Calculated properties

## a-Hf2Si2O5N2, reaction Si-O + NH3 → Si-NH2 + H-O of one molecule with one Si-O bond, single bond site chosen for a low-lying transition state (Si–O, 1.59 Å), Si attacked with 3 O and 1 N bonded, O leaving with 1 Si and 1 Hf bonded at 132° to the bond
r2SCAN+rVV10 results
remark: barely checked against measurements; a learned potential made the glass; other bonds change too; probably about 0.2 eV too low, to judge by coupled cluster on molecules; the search is unsure in glasses with a metal; the highest of 3 saddles; includes the molecule's move from another atom, where it may react more easily
reaction barrier measured from the molecule's most stable state beside the bond: 1.91 eV